First-principles data

## trigonal ZnHgSeTe (P3m1)
PBEsol results
mean atomic volume: 28.4 A^3/atom

## tetragonal TiHfN2(001) surface (I41/amd), 6.5 Å thick film
PET-OMat-S (machine-learned potential) results
E_surf: 1.12 J/m2

## ZnHgBa4Cu2O8 (I4/mmm)
PBEsol+D3(BJ) results
remark: doubtful: it includes the strain energy of another functional's geometry
mixing enthalpy with respect to P4/mmm HgBa2CuO4 and P4/mmm ZnBa2CuO4: 1.573 meV atom⁻¹

## tetragonal NbSi7C8 (P-4m2), neutral Si-site vacancy (VSi) (site 3 of 3), calculated in a cell of 64 atoms
r2SCAN results
average outward displacement of the defect's nearest neighbors: 0.162 Å
maximum displacement of a host atom from its unrelaxed position: 0.162 Å

## tetragonal TiWO4 (I-4m2), substitutional N impurity at the O site (NO) (next to 2 Ti and 1 W), doped with 25% nitrogen
TM results
DOS within ~0.4 eV of E_F: 0.368 states/eV per atom

## rhombohedral SnGe9Si6 (R3m), neutral Si-site vacancy (VSi) (site 1 of 6), vs. pure elements, 48 atoms/cell
PBEsol results
remark: doubtful
defect formation enthalpy ΔH_f: 2.32 eV

## Cu2GeO3 (Cc), (010) surface, 10.6 Å film
r2SCAN results
IP: 6.16 eV

## tetragonal InAu5Y4 (P4/mmm)
HSE06 results
DOS within ~0.4 eV of E_F: 0.459 states/eV per atom

## hexagonal AlCoU(10-10) surface (P-62m), 5.6 Å thick film
r2SCAN results
remark: doubtful: it includes the strain energy of another functional's geometry
E_surf: 1.78 J/m2

## cubic Mn4MoV (F-43m), substitutional Fe impurity at the Mn site (Fe_Mn), on 1 of 16 sublattice sites
PBEsol results
energy of substitution: 0.02 eV

## orthorhombic Au3Rb5O2(100) surface (Pbam), 11.0 Å thick film
AM05 results
IP: 2.33 eV

## BaGa3Al (I4mm), (100) surface, 6.8 Å film
rev-vdW-DF2 results
remark: doubtful: it includes the strain energy of another functional's geometry
E_surf: 0.82 J/m2